Simulation summary

Formula; Symmetry; System; Method; Remark; Result
ordered AgCdIn0.5Ga0.5; Pm, #6; ε_biax = +3.6% in the (001) plane, all other strains zero; HSE06; doubtful: it relaxed to a cell whose proportions differ from the given one's by over 8%; computed Eg 0.00 eV
Pb6 S2 Se1 Te3; C2/m, #12; (001) in-plane biaxial strain of +0.75%; SevenNet-0 (machine-learned potential); -; atomic volume 31.9 A^3/atom
Zr6CO2; P-31m; -; PET-MAD-S 1.6 (machine-learned potential); -; frequency of the lowest Γ-point optical mode (negative values denote imaginary frequencies) 113.2 1/cm
ordered ZrS1.5Se0.5; Fmm2, #42; at a pressure of 4 GPa; HSE06+D3(BJ); -; computed Eg 0.00 eV
Pb4 S1 Sb2; I4/mmm, #139; -; HSE06; -; density of electronic states g(E) within roughly 0.2 eV on either side of the Fermi level 0.128 states/eV per atom
boron monosulfide (BS); Fmm2, #42; at the lattice parameters of BSe; CAM-B3LYP; -; computed direct band gap 6.828 eV
La2 Pb1 Ru2 Si1; P4mm, #99; -; OFR2; -; computed Eg 0.00 eV
Mo1 N7 Ti5 Zr1; R3m, #160; -; PBEsol+DMFT; -; "largest long-lived d-shell local moment in the paramagnetic state 0.163 μB; maximum short-time (τ = 0) d-shell moment 1.674 μB; QP mass enhancement 1.162"
B8 Fe1 Mn1; P2/m, #10; -; LDA; doubtful: it includes the strain energy of another functional's geometry; heat of formation -0.29 eV per atom
Ge2 La1 Pd1 Pt1; I-4m2, #119; -; PBEsol; -; density of electronic states g(E) within roughly 0.2 eV on either side of the Fermi level 0.622 states/eV per atom
Fe4 Pd1 Pt3; C2/m, #12; -; EAM (force field); -; atomic volume 12.9 A^3/atom
Co1 Fe2 Ge8 Ni1; Immm, #71; (010) in-plane biaxial strain of -1.6%; HSE12s; -; computed Eg 0.00 eV